At the HSE level, a neutral Zr vacancy (site 1 of 2) in Zr4TiZn (Cmmm) (36-atom cell, from the pure elements) (remark: doubtful: it includes the strain energy of another functional's geometry) shows an E_f of 2.33 eV.

At the r²SCAN level, the (100) surface of YAu (Cmcm) (9.2 Å film) shows a work function Φ of 3.18 eV.

According to GGA-PBEsol, a Ni(Ga) center in wolframite-type GaTaO4 (P2/c) (25% Ni) has a total magnetic moment per cell of 1 μB and a maximum atom-resolved spin moment of 0.740 μB.

At the r²SCAN level, Ce2Pd4PtGa3 (P-4m2) shows a computed band-gap energy of 0.00 eV.

At the r²SCAN level, a (100) slab of Ga2SbS4 (I4/m) (10.8 Å film) shows a surface energy per unit area of 0.21 J m-2.

According to r2SCAN+D3(BJ), Ta2Mo3S10 (Cm) has a lattice parameter along the a axis of 23.90 Å, a b of 3.245 Å, a lattice parameter c of 7.092 Å, a ρ of 5.860 g/cm3, an average nearest-neighbor distance of 2.413 Å and a cell angle beta (conventional cell) of 91.46 degrees.

At the MS-B86bl level, V substituting for Nb in NbPd2Al3 (P4/mmm) (1 in 4) (remark: doubtful: it includes the strain energy of another functional's geometry) shows a ΔE_sub of 0.39 eV.

According to GGA-PBEsol, a (001) slab of scheelite-type CaMoO4 (I41/a) (8.5 Å film) has an EA of 4.06 eV.

According to MACE-MPA-0 (machine-learned potential), a (110) slab of Ba2Nb2O7 (C2/m) (6.2 Å film) has a surface energy per unit area of 0.50 J m-2.

According to LAK, Mg3Y3PtAgAl (P-6) has an electronic density of states near the Fermi level (within about 0.4 eV) of 0.623 states/eV per atom.

According to HSE, a (10-10) slab of Fe6Ge2P (P-62m) (10.9 Å film) (remark: doubtful: it includes the strain energy of another functional's geometry) has a surface energy per unit area of 1.18 J m-2.

At the GGA-PBEsol level, a (11-20) slab of InGaP2 (R-3m) (6.0 Å film) shows a surface energy per unit area of 0.81 J m-2.